Simulation summary

PBEsol predicts that the (101) surface plane of intermetallic Ba$_2$Zn [I4/mcm, No. 140] (5.5 Å film) has a theoretical energy gap of 0.00 eV.
WC predicts that the (110) surface plane of Zr$_8$N$_3$O$_2$ [C2/m, No. 12] (5.5 Å film) has a work function Φ of 2.48 eV.